Calculated properties

LiNi₂TeO₆ (space group #146) | r2SCAN+U | magnetization M: 0.0 μB per atom
Zr₂Ti₂GeSi (space group #99) | r2SCAN meta-GGA | magnetization M: 0.3 μB per atom
Rb₃Mg₂USe₆ (space group #12) | r2SCAN+rVV10 | magnetization M: 0.0 μB per atom
Nb₁₈P₃O₅₀ (space group #1) | r2SCAN meta-GGA | magnetization M: 0.0 μB per atom
CsYCoBr₆ (space group #5) | r2SCAN+U+rVV10 | magnetization M: 0.3 μB per atom
Mn₃Te₂Se₂ (space group #12) | r2SCAN meta-GGA | magnetization M: 0.0 μB per atom
ZnRhF₆ (space group #163) | r2SCAN meta-GGA | magnetization M: 0.0 μB per atom
MoFe₂ZnN (space group #123) | r2SCAN meta-GGA | magnetization M: 0.0 μB per atom
Ca2LaRuO6 (space group P21/c) | r2SCAN meta-GGA | magnetization M: 0.0 μB per atom
Nb₂Ru₃Ga (space group #123) | r2SCAN meta-GGA | magnetization M: 0.0 μB per atom
CaNiGe2O6 (space group P21/c) | r2SCAN+U | magnetization M: 0.0 μB per atom
BiCoFeO₅ (space group #55) | r2SCAN+U | magnetization M: 0.0 μB per atom
Mg₂CoCl₆ (space group #162) | r2SCAN+U+rVV10 | magnetization M: 0.0 μB per atom
CaCoAuP (space group P4/nmm) | r2SCAN meta-GGA | magnetization M: 0.0 μB per atom
Tl₂YPaSe₄ (space group #10) | r2SCAN+rVV10 | magnetization M: 0.0 μB per atom
Hf₄V₂C₃S₃ (space group #15) | r2SCAN meta-GGA | magnetization M: 0.0 μB per atom
La₆Co₂In (space group #12) | r2SCAN meta-GGA | magnetization M: 0.0 μB per atom
KCdNpBr₆ (space group #163) | r2SCAN+U | magnetization M: 0.4 μB per atom
Cs₂AgPuBr₆ (space group #225) | r2SCAN+rVV10 | magnetization M: 0.0 μB per atom
Ba₆RhPt (space group #38) | r2SCAN+rVV10 | magnetization M: 0.0 μB per atom
CrMnRh₆ (space group #187) | r2SCAN meta-GGA | magnetization M: 0.0 μB per atom
TaV2Pd8 (space group C2/m) | r2SCAN meta-GGA | magnetization M: 0.0 μB per atom
Ti2I2BrCl (space group Pmn21) | r2SCAN+U+rVV10 | magnetization M: 0.0 μB per atom
TlNp₂F₈ (space group #12) | r2SCAN meta-GGA | magnetization M: 0.6 μB per atom